{"formula": "cubic Ti6MoFe", "sg": "Pm-3", "xc": "r²SCAN", "volumetric mass density [g cm⁻³]": 5.868, "mean nearest-neighbor separation [Å]": 2.499, "cell length a [Å]": 4.990, "mean bond length at the Ti site for 14-fold coordination [Å]": 2.900}
{"formula": "monoclinic ordered SrSbO2Br0.5Cl0.5", "sg": "Pm", "case": "1 + 1 superlattice", "xc": "MACE-MPA-0 (machine-learned potential)", "θD from the mean sound velocity [K]": 242.1}
{"formula": "La2Y2Mg2AlGa", "sg": "Pma2", "case": "2 + 2 superlattice", "xc": "r²SCAN", "formation energy from the elements [eV atom⁻¹]": -0.3}
{"formula": "orthorhombic FeNiCo6Al4", "sg": "Pmmm", "case": "1 + 1 superlattice", "xc": "r²SCAN-L", "total magnetic moment per atom [μ_B/atom]": 0.6}
{"formula": "hexagonal TiAu2", "sg": "P6/mmm", "xc": "PBEsol+SOC", "density of states within about 0.4 eV of the Fermi energy [states/eV per atom]": 0.706}
{"formula": "trigonal PdNi2", "sg": "P-3m1", "xc": "AM05", "total magnetic moment per atom [μ_B/atom]": 0.6}
{"formula": "trigonal ScTlCu2O4", "sg": "P-3m1", "case": "1 + 1 superlattice", "xc": "r²SCAN", "cell volume per atom [Å³/atom]": 14}
{"formula": "tetragonal ordered Fe3Al0.5Ga0.5", "sg": "P4/mmm", "case": "1 + 1 superlattice", "xc": "WC", "density of states within about 0.4 eV of the Fermi energy [states/eV per atom]": 1.013, "DOS spin polarization near EF [%]": -22.67, "maximum spin magnetic moment on a single atom [μB]": 2.361}
{"formula": "orthorhombic CoTeS", "sg": "Pmn21", "xc": "r²SCAN", "formation energy from the elements [eV atom⁻¹]": -0.3}
{"formula": "rhombohedral Hf2Ti3Rh", "sg": "R-3m", "xc": "SevenNet-0 (machine-learned potential)", "bulk modulus B0 [GPa]": 132}
{"formula": "monoclinic ordered GeS0.5Te0.5", "sg": "Pm", "xc": "rev-vdW-DF2", "remark": "doubtful: the gap is so narrow that the bands may be crossed or inverted", "computed E_gap [eV]": 0.1}
{"formula": "Ni2AsSe2", "case": "isolated sheet, two layers, turned 180°, Se over As", "xc": "LDA", "density of states within about 0.2 eV of the Fermi energy [states/eV per atom]": 0.562}